DFT results

1. LaRu3Pb2 (P6/mmm), at 6 GPa: vdW-DF2 electronic density of states near the Fermi level (within about 0.2 eV) 1.104 states/eV per atom, largest single-site spin moment (m_max) 0.000 Bohr magnetons